Simulation summary

HSE gives CsZnScS3 [Cmcm] a calculated band gap of 3.18 eV. HSE predicts that CsCaBr2Cl [I4/mmm] has a calculated least direct gap of 6.03 eV. r2SCAN+U predicts that Na2VIO7 [Pmna] has a volume of 15.2 Å³/atom. r²SCAN predicts that BaSrRh3Au [R3m] has a volume of 20.4 Å³/atom.